GGA-PBEsol gives random substitution of molybdenum by iodine in cubic Mo (space group #229) (3.0 defects per 100 lattice sites) a typical nearest-neighbour I–I separation of 5.30 angstrom, a typical shortest I–Mo distance for each I atom of 2.73 angstrom and a typical nearest-neighbour Mo–Mo separation of 2.67 angstrom.